Computed values

AM05 run on Sr2Ir4ZnSn3 (P-4m2) finished: density of states within about 0.4 eV of the Fermi level = 0.424 states/eV per atom
CHGNet 0.3.0 (machine-learned potential) run on (311)-oriented fcc palladium surface, 5.8 Å slab finished: surface energy = 1.23 J/m2 [experimental value: Pd (fcc, Fm-3m): mean surface energy 2.1 J/m²]